orthorhombic Hf0.5Zr0.5O2(100) on amorphous SiO2, O atom (bonded to 2 Si at 1.65 to 1.68 Å and 1 La at 2.48 Å; bonded to the added La; 0.6 Å into the amorphous SiO2 from the interface) at an O vacancy with 2 La in place of Hf and Zr beside it (charge 0; 0.8 Å into the orthorhombic Hf0.5Zr0.5O2 from the interface) in a stack by PBEsol ΔSCF on HSE06 geometries (remark: atoms' shifts narrowly missed their lab check; one small model of the interface; the alloy is an ordered stand-in; includes a wider rearrangement of the stack; atoms move off their sites) => O 1s binding energy shift with respect to the same atom without the defect -0.07 eV, initial-state component of the O 1s CLS vs. the same atom in the defect-free cell -0.27 eV, final-state component of the O 1s CLS vs. the same atom in the defect-free cell 0.20 eV
amorphous phase of In-Ga-Zn-O with 1:3:2 cation stoichiometry, O atom (neighbours Zn at 1.89 Å (which has 3 O), Zn at 1.96 Å (4 O), Zn at 2.00 Å (4 O), Zn at 2.10 Å (4 O); 2.46 Å from the defect) at an O vacancy (charge +2; the missing O was bonded to 1 In, 1 Ga and 2 Zn; nearest metals Ga at 1.9 Å, Zn at 2.3 Å, Zn at 2.3 Å, In at 2.8 Å and Zn at 3.4 Å) by HSE06 ΔSCF on r²SCAN geometries (remark: not checked against measurements; a learned potential made the glass; without the cell's charged background, about 0.2 eV higher per unit of positive charge) => O 1s core-level binding energy shift relative to the O average in the defect-free film -0.01 eV
TiN(111)/Hf$_{0.5}$Zr$_{0.5}$O$_{2}$ (orthorhombic)/TiN(111) + 5.6 O/nm², O atom (bonded to 2 Hf at 2.01 to 2.63 Å, 1 Zr at 2.13 Å and 1 La at 2.26 Å; bonded to the added La; 4.0 Å into the orthorhombic Hf0.5Zr0.5O2 from the electrode's outer plane that the polarization points away from) at La on Zr's site (2.9 Å into the orthorhombic Hf0.5Zr0.5O2 from the electrode's outer plane that the polarization points away from) in a stack by r²SCAN ΔSCF (remark: atoms' shifts narrowly missed their lab check; one small model of the interface; the oxide has a head-to-head domain wall; the shift's zero is unsure by a few tenths of an eV) => O 1s BE shift with respect to the mean pristine orthorhombic Hf$_{0.5}$Zr$_{0.5}$O$_{2}$ line between 3 and 5.5 Å from the metal -0.67 eV
amorphous phase of In-Ga-Zn-O with 1:3:6 cation stoichiometry, O atom (neighbours Ga at 1.78 Å (which has 4 O), Zn at 1.89 Å (4 O), Zn at 1.94 Å (4 O); H at 2.30 Å; 2.3 Å from the defect) at interstitial H (charge -1; as H on metal; nearest metals Zn at 1.6 Å, Zn at 1.8 Å, Zn at 2.6 Å, Ga at 2.9 Å and Ga at 3.4 Å) by LAK ΔSCF on r²SCAN geometries (remark: not checked against measurements; a learned potential made the glass; usually not the lowest form at this charge; includes a lasting rearrangement of the glass; without the cell's charged background, about 0.2 eV higher per unit of positive charge) => O 1s core-level binding energy shift relative to the O average in the defect-free film -0.61 eV